Computed values

pseudowollastonite-type SrGeO₃ (C2/c) by r2SCAN meta-GGA -> energy above hull 0.0 meV/atom, cohesive energy 5.36 eV/atom, density 4.33 g/cm³ [experimental value: SrGeO3 (triclinic, P-1): density = 4.47 g/cm³ (direct density measurement)]
Nb₀.₇₃₃Ni₀.₂₆₇B (Cmcm), configurationally random alloy by r2SCAN meta-GGA -> mixing energy 145.8 meV/atom, interaction parameter 1.491 eV per shared site, density 7.31 g/cm³, volume above Vegard's law 3.3 %
Ge₃N₄ (1 0 0) surface (I4̄3d), terminated by a half-occupied layer of N over 2 Ge, from the bulk band edges by HSE06 hybrid DFT -> electron affinity 3.65 eV
Zn₃BeTe₄ (1 0 0) surface (P4̄3m), terminated by a half-occupied layer of Zn over 2 Te by r²SCAN+rVV10 -> computed gap at face 1.99 eV
RbDyO₂ (R3̄m), Ba atom occupying a Rb lattice site (Ba_Rb), in the growth that favours it most by r²SCAN with HSE06 band edges (remark: further charges may be stable) -> formation energy with Fermi level in mid gap -0.16 eV
LiMg₂RuH₇ (P6₃/mmc), Li vacancy (V_Li) by DD-RSH-CAM -> transition level above valence band (+3/-1) 2.74 eV, transition level below conduction band (+3/-1) 3.31 eV
AgAlSeS (Cc), (110) surface, ending in Ag over Se, from the bulk band edges by r2SCAN meta-GGA -> electron affinity 3.82 eV
Ca₂BiO₂(AsO₄) (Cmc2₁), (1 3 0)-oriented surface, terminated by CaO over O, from the bulk band edges by r2SCAN meta-GGA -> electron affinity 1.79 eV